crystal	space group	case	theory	energy gap Eg of the band structure used, at the HSE06+SOC level [eV]
Ca3Sb2	P-3m1	temperature: 900, bands: hse06, carriers: holes, doping: 19	r²SCAN's bands fitted to HSE06's (with spin-orbit coupling)	1.40
TiAuIn	F-43m	temperature: 300, bands: hse06, carriers: holes, doping: 19	r²SCAN's bands fitted to HSE06's (with spin-orbit coupling)	0.67